First-principles data

When indium monoselenide (InSe) in R3m (+1.5% (0001) biaxial strain) is calculated with CHGNet 0.3.0+D3(BJ) (machine-learned potential), the strain energy is 1.535 meV/atom and the mean in-plane stress σ_∥ (positive = tensile) is 0.474 GPa.
When As1 Co1 O2 S1 in Pmm2 (4.5 GPa) is calculated with LDA, the maximum local spin moment is 1.722 μB.
We ran r²SCAN on GaAl2Sb2As in Imm2 (+0.5% biaxial strain in the (001) plane) and found that its strain energy is 0.396 meV/atom and its mean in-plane stress σ_∥ (positive = tensile) is 0.480 GPa.
Measurements on Ag (Fm-3m) find a C44 of 46 GPa (cubic, single crystal, 298 K), a Poisson's ratio of 0.379 (polycrystal, 291 K, worked), a longitudinal speed of sound of 3600 m/s (typical value), a transverse speed of sound of 1.59 km/s (293 K, isotropic solid) and a Debye temperature of 210 K (calorimetric, from specific heat at very low temperatures). When silver (Ag) is calculated with WC, the elastic stiffness constant C44 is 52.89 GPa, the Voigt-Reuss-Hill Poisson ratio ν_VRH is 0.368, the aggregate compressional wave velocity V_P is 3.952 km s⁻¹, the isotropic aggregate V_S is 1.803 km s⁻¹ and the Debye characteristic temperature from elastic data is 236.5 K.
When Al2 As2 In1 P1 in Imm2 (+2.4% (010) biaxial strain) is calculated with PBE (remark: doubtful), the static relative permittivity is 14.
When Co1 Mn1 in Pm3̄m is calculated with MEAM (force field) (remark: without LO-TO splitting), the top zone-centre optical mode is 227 cm^-1.
We ran rigid-ion Morse (force field) on Ba1 Ca3 O4 in C2/m and found that its mean atomic volume is 15 A^3/atom.
We ran PBE on N2 Si1 Ti1 in R3̄m (15 GPa) and found that its theoretical VBM–CBM gap is 0.0 eV.